Computed values

Crystal, Theory, Remark, Reaction energy (each species adsorbed separately) [eV]
reaction Ir(C2H4)2(Cp)* + H* → Ir(C2H4)2* + CpH* on Ir(100), r2SCAN+rVV10//rev-vdW-DF2, this method puts whole depositions too far uphill; a bond is so stretched that an adsorbate may be little more than its pieces, -3.61